DFT results

compound  space group  method  G [GPa]  elastic modulus [GPa]  lab value
Ta<sub>4</sub>NiRuC  #216  r²SCAN  86  232  -
BaIrGe<sub>3</sub>  #129  r²SCAN  26  70  -
Mg8Zn8Sn8Ge8AsN31  P1  r²SCAN  77  198  -
Tl<sub>2</sub>TiO<sub>3</sub>  #62  r2SCAN+rVV10  16  42  -
Ti<sub>4</sub>CuAu<sub>3</sub>  #99  r²SCAN  68  177  -
Y2TcRh5B2  I4/mmm  r²SCAN  88  229  -
LiNi2Si  Fm-3m  r²SCAN  68.9  182  -
CoCrO<sub>3</sub>  #148  r2SCAN+U  137  344  -
Ta  P4132  r²SCAN  17  50  Ta (Im-3m): shear modulus = 69 GPa (annealed), Young's modulus = 186 GPa (wire)
silver tantalate (AgTaO<sub>3</sub>)  #148  r²SCAN  16  45  -
YZrB4  P6/mmm  r²SCAN  201  453  -
ordered Hf<sub>0.5</sub>Zr<sub>0.5</sub>NCl  #160  r²SCAN  19  49  -